Simulation summary

* SnSeS, sheet: GGA-PBE (remark: doubtful: it includes the strain energy of another functional's geometry) alloy formation energy referenced to the corresponding SnS2 and SnSe2 sheets 6.252 meV/atom